First-principles data

Compound & System & Functional & Remark & Result \\
\hline
wurtzite GaN doped with 33.3% Gd on the cation sites & (0001) film, ε$_{xx}$ = ε$_{yy}$ = -3%, single SQS cell (Ga$_{32}$Gd$_{16}$N$_{48}$), single ferroelectric domain & r²SCAN+rVV10 & this method missed its lab check & substrate-clamped piezoelectric constant d$_{33}$,f in the out-of-plane direction 2.52 pm/V \\
polar orthorhombic (Pca21) ZrO$_{2}$ with Ce on 6.25% of the cation sites & Zr$_{30}$Ce$_{2}$O$_{64}$ SQS (one configuration), (111) film, in-plane strain 0% biaxial, single domain, long axis labelled 1, polarization axis labelled 3 with its sense taken from the fluorite parent & r²SCAN+rVV10 & not checked against measurements & substrate-clamped piezoelectric constant d$_{33}$,f in the out-of-plane direction -2.90 pm/V \\
ZrO$_{2}$ (polar orthorhombic Pca2₁) doped with Sr on 3.12% of the cation sublattice and charge-balanced by vacancies on 1.56% of O sites & Zr$_{31}$SrO$_{63}$ SQS (one configuration), (001) film, in-plane strain -2% biaxial, single domain, long axis labelled 1, polarization axis labelled 3 with its sense taken from the fluorite parent & r²SCAN+rVV10 & not checked against measurements; functionals disagree widely & substrate-clamped piezoelectric constant d$_{33}$,f in the out-of-plane direction -2.74 pm/V \\
Hf$_{0.5}$Zr$_{0.5}$O$_{2}$ (polar orthorhombic Pca2₁) doped with La on 6.25% of the cation sublattice and charge-balanced by vacancies on 1.56% of O sites & Hf$_{15}$Zr$_{15}$La$_{2}$O$_{63}$ SQS (one configuration), (111) film, in-plane strain 0% biaxial, single domain, long axis labelled 1, polarization axis labelled 3 with its sense taken from the fluorite parent & r²SCAN & not checked against measurements & substrate-clamped piezoelectric constant d$_{33}$,f in the out-of-plane direction -3.89 pm/V \\
wurtzite GaN with Lu on 33.3% of the cation sites & (0001) film at +1% biaxial strain, one quasi-random Ga32Lu16N48 cell, single domain & GGA-PBEsol & the same calculation in r2SCAN+rVV10 missed its lab check & substrate-clamped piezoelectric constant d$_{33}$,f in the out-of-plane direction 10.29 pm/V \\
wurtzite AlN doped with 16.7% Sc on the cation sites & (0001) film, ε$_{xx}$ = ε$_{yy}$ = +3%, single SQS cell (Al$_{40}$Sc$_{8}$N$_{48}$), single ferroelectric domain & r²SCAN & not checked against measurements & substrate-clamped piezoelectric constant d$_{33}$,f in the out-of-plane direction 13.36 pm/V \\
wurtzite GaN doped with 16.7% Lu on the cation sites & (0001) film, ε$_{xx}$ = ε$_{yy}$ = 0%, single SQS cell (Ga$_{40}$Lu$_{8}$N$_{48}$), single ferroelectric domain & r²SCAN+rVV10 & this method missed its lab check & substrate-clamped piezoelectric constant d$_{33}$,f in the out-of-plane direction 4.25 pm/V \\
wurtzite GaN doped with 33.3% In on the cation sites & (0001) film, ε$_{xx}$ = ε$_{yy}$ = -2%, single SQS cell (Ga$_{32}$In$_{16}$N$_{48}$), single ferroelectric domain & GGA-PBEsol & the same calculation in r2SCAN+rVV10 missed its lab check & substrate-clamped piezoelectric constant d$_{33}$,f in the out-of-plane direction 1.91 pm/V \\
wurtzite-structure ZnO & biaxially strained (+3%) (0001) film, monodomain state & r²SCAN+rVV10 & not checked against measurements; may be wrong, to judge by measurements & substrate-clamped piezoelectric constant d$_{33}$,f in the out-of-plane direction 11.49 pm/V \\
Hf$_{0.5}$Zr$_{0.5}$O$_{2}$ (polar orthorhombic Pca2₁) doped with Ba on 6.25% of the cation sublattice and charge-balanced by vacancies on 3.12% of O sites & Hf$_{15}$Zr$_{15}$Ba$_{2}$O$_{62}$ SQS (one configuration), (001) film, in-plane strain -2% biaxial, single domain, long axis labelled 1, polarization axis labelled 3 with its sense taken from the fluorite parent & DFT-LDA & not checked against measurements; functionals disagree widely & substrate-clamped piezoelectric constant d$_{33}$,f in the out-of-plane direction -3.91 pm/V \\
wurtzite Al$_{0.67}$Sc$_{0.33}$N doped with 16.7% La on the cation sites & (0001) film, ε$_{xx}$ = ε$_{yy}$ = -3%, single SQS cell (Al$_{24}$Sc$_{16}$La$_{8}$N$_{48}$), single ferroelectric domain & GGA-PBEsol & the same calculation in r2SCAN+rVV10 missed its lab check & substrate-clamped piezoelectric constant d$_{33}$,f in the out-of-plane direction 8.20 pm/V \\
polar orthorhombic ZrO$_{2}$ (space group Pca2₁) & biaxially strained (0%) (111) film, monodomain state, direction 1 the long axis and direction 3 the polar axis, with P measured from fluorite & r²SCAN & not checked against measurements & substrate-clamped piezoelectric constant d$_{33}$,f in the out-of-plane direction -2.54 pm/V \\
polar orthorhombic (Pca21) HfO2 with Ti on 6.25% of the cation sites & (001) film at -1% biaxial strain, one quasi-random Hf30Ti2O64 cell, single domain, axis 1 the long one and 3 along the polarization as counted from fluorite & GGA-PBEsol & not checked against measurements & substrate-clamped piezoelectric constant d$_{33}$,f in the out-of-plane direction -2.66 pm/V \\
wurtzite ZnO doped with 8.33% Ca on the cation sites & (0001) film, ε$_{xx}$ = ε$_{yy}$ = +2%, single SQS cell (Zn$_{44}$Ca$_{4}$O$_{48}$), single ferroelectric domain & DFT-LDA & the same calculation in r2SCAN+rVV10 missed its lab check & substrate-clamped piezoelectric constant d$_{33}$,f in the out-of-plane direction 11.30 pm/V \\
wurtzite Al0.67Sc0.33N with Ga on 16.7% of the cation sites & (0001) film at +3% biaxial strain, one quasi-random Al24Sc16Ga8N48 cell, single domain & r²SCAN & the same calculation in r2SCAN+rVV10 missed its lab check & substrate-clamped piezoelectric constant d$_{33}$,f in the out-of-plane direction 20.64 pm/V \\
HfO$_{2}$ (polar orthorhombic Pca2₁) doped with Al on 6.25% of the cation sublattice and charge-balanced by vacancies on 1.56% of O sites & Hf$_{30}$Al$_{2}$O$_{63}$ SQS (one configuration), (111) film, in-plane strain +2% biaxial, single domain, long axis labelled 1, polarization axis labelled 3 with its sense taken from the fluorite parent & r²SCAN+rVV10 & not checked against measurements & substrate-clamped piezoelectric constant d$_{33}$,f in the out-of-plane direction 1.45 pm/V \\
ZrO$_{2}$ (polar orthorhombic Pca2₁) doped with Sr on 6.25% of the cation sublattice and charge-balanced by vacancies on 3.12% of O sites & Zr$_{30}$Sr$_{2}$O$_{62}$ SQS (one configuration), (001) film, in-plane strain 0% biaxial, single domain, long axis labelled 1, polarization axis labelled 3 with its sense taken from the fluorite parent & r²SCAN+rVV10 & not checked against measurements & substrate-clamped piezoelectric constant d$_{33}$,f in the out-of-plane direction -4.72 pm/V \\
wurtzite ZnO doped with 50% Mg on the cation sites & (0001) film, ε$_{xx}$ = ε$_{yy}$ = +2%, single SQS cell (Zn$_{24}$Mg$_{24}$O$_{48}$), single ferroelectric domain & DFT-LDA & the same calculation in r2SCAN+rVV10 missed its lab check & substrate-clamped piezoelectric constant d$_{33}$,f in the out-of-plane direction 16.31 pm/V \\
polar orthorhombic (Pca21) HfO2 with Sn on 18.8% of the cation sites & stress-free, one quasi-random Hf26Sn6O64 cell, single domain, axis 1 the long one and 3 along the polarization as counted from fluorite & r²SCAN+rVV10 & not checked against measurements & d33,f (clamped film, along c) -6.62 pm/V \\
ZrO$_{2}$ (polar orthorhombic Pca2₁) doped with Mg on 3.12% of the cation sublattice and charge-balanced by vacancies on 1.56% of O sites & Zr$_{31}$MgO$_{63}$ SQS (one configuration), (111) film, in-plane strain +3% biaxial, single domain, long axis labelled 1, polarization axis labelled 3 with its sense taken from the fluorite parent & GGA-PBEsol & not checked against measurements; the polar phase is strongly distorted & substrate-clamped piezoelectric constant d$_{33}$,f in the out-of-plane direction 7.52 pm/V \\
HfO$_{2}$ (polar orthorhombic Pca2₁) doped with Ba on 3.12% of the cation sublattice and charge-balanced by vacancies on 1.56% of O sites & Hf$_{31}$BaO$_{63}$ SQS (one configuration), (111) film, in-plane strain +2% biaxial, single domain, long axis labelled 1, polarization axis labelled 3 with its sense taken from the fluorite parent & r²SCAN+rVV10 & not checked against measurements & substrate-clamped piezoelectric constant d$_{33}$,f in the out-of-plane direction -1.61 pm/V \\
wurtzite ZnO doped with 25% Be on the cation sites & (0001) film, ε$_{xx}$ = ε$_{yy}$ = -1%, single SQS cell (Zn$_{36}$Be$_{12}$O$_{48}$), single ferroelectric domain & r²SCAN+rVV10 & this method missed its lab check & substrate-clamped piezoelectric constant d$_{33}$,f in the out-of-plane direction 3.39 pm/V \\
ZrO$_{2}$ (polar orthorhombic Pca2₁) doped with Sc on 6.25% of the cation sublattice and charge-balanced by vacancies on 1.56% of O sites & Zr$_{30}$Sc$_{2}$O$_{63}$ SQS (one configuration), (111) film, in-plane strain -1% biaxial, single domain, long axis labelled 1, polarization axis labelled 3 with its sense taken from the fluorite parent & r²SCAN & not checked against measurements & substrate-clamped piezoelectric constant d$_{33}$,f in the out-of-plane direction -2.31 pm/V \\
wurtzite AlN with 8.33% Mg and 8.33% Zr on the cation sublattice & (0001) film, ε$_{xx}$ = ε$_{yy}$ = -1%, single SQS cell (Al$_{40}$Mg$_{4}$Zr$_{4}$N$_{48}$), single ferroelectric domain & r²SCAN & the same calculation in r2SCAN+rVV10 missed its lab check & substrate-clamped piezoelectric constant d$_{33}$,f in the out-of-plane direction 4.95 pm/V \\